Computed values

gaseous RuI3 / PBE0-D3(BJ) / dipole moment 0.17 D / HOMO energy -7.24 eV / calculated HOMO-LUMO gap 2.67 eV / zero-point energy 5.0 kJ/mol / standard entropy at 298 K 402 J/(mol K) / harmonic wavenumber of the strongest infrared band 276 cm-1
gaseous MoO2(OEt), name: ethoxodioxomolybdenum / ωB97M-V without VV10//ωB97X-D3(BJ) / dipole moment 4.27 D
isolated neutral Br–Te atom pair, most stable electronic state found, plus sign indicates excess positive charge on the Te side / scalar-relativistic r2SCAN / dipole moment (0.3 Å apart) -3.58 D / dipole moment (0.35 Å apart) -2.41 D / dipole moment (0.4 Å apart) -1.74 D / dipole moment (0.45 Å apart) -3.04 D / dipole moment (0.5 Å apart) -1.24 D / dipole moment (0.6 Å apart) -0.90 D
gaseous RuH(OSi(OH)(OSiH3)2)(C2H5)Cp(CO) / ωB97X-D3(BJ) (remark: a species has a lower, rearranged form) / dipole moment 5.40 D
gaseous InC8H20NO, the monomer of In2(C6H14NO)2(Me)4 (C6H14NO has SMILES CNCC(C)(C)C[O-]), from the crystal with space group P21/c, 2 formula units per primitive cell, hypothetical packing copied from the Al analogue / rev-vdW-DF2 / dipole moment 4.24 D
gaseous SnMe3(dmp), dmp: 3-dimethylaminopropyl / PBE0-D3(BJ) / dipole moment 1.69 D / HOMO energy -6.33 eV / calculated HOMO-LUMO gap 6.02 eV / zero-point energy 723.5 kJ/mol / standard entropy at 298 K 534 J/(mol K) / harmonic wavenumber of the strongest infrared band 2950 cm-1
isolated neutral Li–As atom pair, most stable electronic state found, plus sign indicates excess positive charge on the As side / scalar-relativistic r2SCAN / dipole moment (0.1 Å apart) -0.42 D / dipole moment (0.125 Å apart) -0.26 D / dipole moment (0.15 Å apart) -0.22 D / dipole moment (0.2 Å apart) -0.33 D / dipole moment (0.25 Å apart) -0.50 D / dipole moment (0.3 Å apart) -0.68 D
isolated neutral Ar–Cd atom pair, most stable electronic state found, plus sign indicates excess positive charge on the Cd side / scalar-relativistic r2SCAN / dipole moment (0.7 Å apart) 1.18 D / dipole moment (0.8 Å apart) 1.07 D / dipole moment (0.9 Å apart) -0.06 D / dipole moment (1 Å apart) -1.16 D / dipole moment (1.1 Å apart) -2.14 D / dipole moment (1.2 Å apart) -2.98 D